crystal	space group	method	net spin moment [μB per atom]
YMoAlC	C2/c	DFT-r2SCAN	0.00